Crystal, Space group, Theory, ε(0)
cubic zinc chromite, "Fd-3m, cubic", DFT-PBE, 11.4